[PET-OMAD-S (machine-learned potential)] RbCdGaBr6 (space group P312, No. 149): volume per atom = 34.5 Å3/atom
[HSE06 hybrid DFT] BaK2SnS2Se2 (space group C2, No. 5): theoretical band gap = 3.05 eV
[r2SCAN meta-GGA] Cd2Zn2SeTe3 (space group P3m1): lowest zone-center optical phonon frequency (negative if imaginary) = 26.64 cm-1
[PET-MAD-S 1.6 (machine-learned potential)] Hf2CoN (space group Cmcm, No. 63), uniaxial [010] strain of -1.6%: strain energy = 2.921 meV/atom, axial stress under uniaxial loading (tensile positive) = -4.280 GPa
[DFT (PBEsol)] Na3Sr3Zn3Bi2As (space group Imm2, No. 44): vt (polycrystal) = 1.734 km s⁻¹, ΘD (elastic) = 191.6 K
[HSE06+BSE] BeMg3SeTeS2 (space group Cm), +1.6% uniaxial strain along [010]: refractive index n at 589 nm with electron-hole interaction = 2.503
[SevenNet-0 (machine-learned potential)] NbPd2Al (space group P4/mmm, No. 123): E_form = -0.60 eV atom⁻¹
[HSE06 hybrid DFT] SbRhF6 (space group R-3, No. 148) (remark: doubtful: it relaxed to a cell whose proportions differ from the given one's by over 8%): theoretical direct band gap = 3.526 eV